Simulation summary

When the reaction [C4H12NSi]* + Ru(dmbd)(CO)3 → [C4H12NSi]Ru(dmbd)(CO)2* + CO (Ru(dmbd)(CO)3 = tricarbonyl(2,3-dimethylbutadiene)ruthenium) at a full inhibitor layer of bis(dimethylamino)dimethylsilane (bound by SiMe2(NMe2)2 + H* → SiC4H12N* + C2H7N; 2.1 per nm²), less one molecule per cell, on amorphous SiO2 with 4.1 OH/nm² (1.45 nm² supercell) is calculated with optB88-vdW//r2SCAN+rVV10 (remark: not checked against measurements; one patch of a glass that a learned potential made; the reference layer relaxed to a lower form; the slab has a lower form), the reaction energy from the separated reactants to the adsorbed products is 0.57 eV and the E(separated products) − E(separated reactants) is 0.81 eV. We ran r2SCAN+rVV10 on the reaction Hf(NEtMe)4 → C12H31HfN4* + H* (by C-H scission; Hf(NEtMe)4 = tetrakis(ethylmethylamido)hafnium) at a full inhibitor layer of acetic acid (bound by AcOH → C2H3O2* + ½ H2; 6.7 per nm²), less one molecule per cell, on bare Cu(111) (1.48 nm² cell) (remark: not checked against measurements; a product has no bond to the surface, and might desorb; the inhibitors move aside, over an unknown barrier) and found that its reaction energy from the separated reactants to the adsorbed products is -0.01 eV. When the reaction O-H* + MoO2Cl2 → O-MoO2Cl* + HCl at a full inhibitor layer of ethanethiol (bound by EtSH + OH* → C2H5S* + H2O; 4.5 per nm²) on amorphous Al2O3 with 7.2 OH/nm² (1.11 nm² supercell) is calculated with rev-vdW-DF2//r2SCAN+rVV10 (remark: not checked against measurements; one patch of a glass that a learned potential made; the slab has a lower form), the reaction energy from the separated reactants to the adsorbed products is -0.10 eV. We ran PBE0-D3(BJ) on r2SCAN+rVV10 geometries on the reaction Si-O + H2O → Si-OH + H-O of one molecule with one Si-O bond in F-doped silicon oxide (SiOF) with 7 at.% F (amorphous Si36F8O68 model) (single typical site: bond length 1.62 Å, Si under attack with 4 O neighbors, departing O with 2 Si neighbors and a bond angle of 150°) (remark: the same calculation in r2SCAN+rVV10 missed its lab check on reaction energies; the glass is a bond-switching model) and found that its energy of the product minus that of the free molecule plus the empty glass is 0.40 eV. We ran optB88-vdW//rev-vdW-DF2 on the reaction Ru(hfac)2(CO)* → Ru(hfac)(CO)* + hfac* on Ru(0001) (hfac: hexafluoroacetylacetonate) (remark: this method puts whole depositions too far uphill) and found that its reaction energy relative to isolated adsorbed species, without coadsorbate interactions is 0.13 eV. When dissociation of adsorbed Si2H6 into 2 adsorbed SiH3 on Mo(110) at a Si precoverage of 10.7 nm⁻² (surface cell area 1.12 nm²) is calculated with RPBE//rev-vdW-DF2 (remark: not checked against measurements), the reaction energy relative to isolated adsorbed species, without coadsorbate interactions is -1.21 eV. We ran rev-vdW-DF2 on the reaction SiCl2SiCl3* → SiCl3* + SiCl2* on Si-terminated tetragonal MoSi2(112) precovered with 3.2 CH per nm² (surface cell area 1.24 nm²) (remark: not checked against measurements; the surface itself rearranges) and found that its reaction energy relative to isolated adsorbed species, without coadsorbate interactions is -0.78 eV. We ran rev-vdW-DF2 on the reaction Al(CH3CH(CH2)CH3)* → Al* + CH3CH(CH2)CH3* on Al/Sc-terminated Al3Sc(111) precovered with 13.8 Al per nm² (1.16 nm² cell) (remark: this method puts whole depositions too far uphill) and found that its reaction energy relative to isolated adsorbed species, without coadsorbate interactions is 0.40 eV. We ran RPBE//r2SCAN+rVV10 on the reaction aniline → NHPh* + H* (by N-H scission) on bare WC(0001), ending in W (0.88 nm² supercell) (remark: not checked against measurements) and found that its reaction energy from the separated reactants to the adsorbed products is -1.22 eV. When the reaction SiF2* → SiF* + F* on Ni/Si-terminated NiSi(010) (axes b < a < c) is calculated with r2SCAN+rVV10//rev-vdW-DF2 (remark: not checked against measurements), the reaction energy relative to isolated adsorbed species, without coadsorbate interactions is -0.42 eV. We ran r2SCAN+rVV10//rev-vdW-DF2 on the CH2OH* ⟶ CHOH* + H* dissociation on the mixed Ru/Si-terminated (110) facet of RuSi (CsCl type) (remark: not checked against measurements) and found that its reaction energy relative to isolated adsorbed species, without coadsorbate interactions is 0.13 eV. We ran r2SCAN+rVV10 on the reaction SiH3Me → SiH2Me* + H* (SiH3Me = methylsilane) on Ge(100)-(2×1):H with one H per dimer atom (1.28 nm² supercell) (remark: not checked against measurements) and found that its reaction energy from the separated reactants to the adsorbed products is -0.20 eV. When the etch step ClF3(g) → ClF (near the surface, with no covalent bond to it) + 2 F (each on 1 Ir) (ClF3 breaking its Cl-F bond) on clean IrO2(110) surface (1.20 nm² surface cell) is calculated with rev-vdW-DF2//r2SCAN+rVV10 (remark: not checked against measurements; a structure isn't fully relaxed; its electronic state is in doubt), the energy of reaction, separated reactants to product is -4.76 eV. When the reaction Ti-O + NH3 → Ti-NH2 + H-O of one molecule with one Ti-O bond in TiO2 in the amorphous state (lowest obtained in a survey of bonds of the same type) is calculated with r2SCAN on r2SCAN+rVV10 geometries (remark: the same calculation in r2SCAN+rVV10 missed its lab check on reaction energies; a learned potential made the glass; the search is unsure in glasses with a metal; the attacked bond doesn't fully break), the energy of the product minus that of the free molecule plus the empty glass is -0.02 eV. When the reaction Ti(N(CH3)2)Cl* → TiCl* + N(CH3)2* on Si-terminated C54-TiSi2(111) is calculated with rev-vdW-DF2 (remark: this method puts whole depositions too far uphill), the reaction energy relative to isolated adsorbed species, without coadsorbate interactions is -0.02 eV. We ran rev-vdW-DF2//r2SCAN+rVV10 on the reaction MoO2Cl2 → MoO2Cl* + Cl* on bare Pt(111) slab (1.07 nm² supercell) (remark: not checked against measurements; its electronic state is in doubt) and found that its reaction energy from the separated reactants to the adsorbed products is -1.33 eV. When the reaction CH3CH2CH2C* → CH3CH2CHC* + H* on Si-terminated Mo3Si(110) is calculated with r2SCAN+rVV10//rev-vdW-DF2 (remark: not checked against measurements), the reaction energy relative to isolated adsorbed species, without coadsorbate interactions is 0.18 eV. When the reaction SiF* + H* → HF* + Si* on Ni-terminated δ-Ni2Si(100) (axes b < a < c) is calculated with r2SCAN+rVV10//rev-vdW-DF2 (remark: not checked against measurements; the surface itself rearranges), the reaction energy relative to isolated adsorbed species, without coadsorbate interactions is 1.34 eV. We ran HSE06-D3(BJ)//r2SCAN+rVV10 on the reaction Zr(NMe2)4 → Zr(NMe2)3* + NMe2* (Zr(NMe2)4 = tetrakis(dimethylamido)zirconium) at a full inhibitor layer of (dimethylamino)trimethylsilane (bound by SiMe3(NMe2) + H* → SiC3H9* + C2H7N; 3.0 per nm²), less one molecule per cell, on hydroxylated monoclinic ZrO2(-111), with 4.5 bridging OH per nm² (1.33 nm² cell) (remark: not checked against measurements; other bonds change too) and found that its reaction energy from the separated reactants to the adsorbed products is -1.79 eV. When the reaction Rh(CH2CHCHCH2)(Cp)* + H* → Rh(CH2CHCHCH2)* + CpH* on Rh(111) is calculated with RPBE//rev-vdW-DF2 (remark: this method puts whole depositions too far uphill), the reaction energy relative to isolated adsorbed species, without coadsorbate interactions is 0.03 eV. We ran optB88-vdW//rev-vdW-DF2 on the reaction CHNH* → CNH* + H* on Al-terminated γ-TiAl(110) (remark: not checked against measurements) and found that its reaction energy relative to isolated adsorbed species, without coadsorbate interactions is -0.34 eV. When H atom transfer from adsorbed SiHCl3 to the Si-terminated NiSi2(111) surface, leaving SiCl3* is calculated with optB88-vdW//rev-vdW-DF2 (remark: not checked against measurements), the reaction energy relative to isolated adsorbed species, without coadsorbate interactions is -0.78 eV. When the conversion of adsorbed Si2H6 to 2 SiH3 adsorbates on acac/Ir(111) at a surface ligand density of 1.9 nm⁻² (1.61 nm² cell, acac: acetylacetonate) is calculated with rev-vdW-DF2 (remark: not checked against measurements; an adsorbed state may be short-lived; only a state on top of the layer, and a chemisorbed one may have been missed; it may split as it lands; a bond is so stretched that an adsorbate may be little more than its pieces), the reaction energy relative to isolated adsorbed species, without coadsorbate interactions is -3.85 eV. We ran r2SCAN+rVV10 on the reaction Si-O + H2 → Si-H + H-O of one molecule with one Si-O bond in amorphous SiOC (9 at.% C, no H, modeled as Si42C10O64) (single typical site: bond length 1.63 Å, Si under attack with 4 O neighbors, departing O with 2 Si neighbors and a bond angle of 134°) (remark: this method missed its lab check on reaction energies; the glass is a bond-switching model) and found that its energy of the product minus that of the free molecule plus the empty glass is 1.65 eV.